DFT results

Cd4SeTe3(010) slab (Cm), 4.6 Å thick film by HSE06@PBE → computed band gap 2.83 eV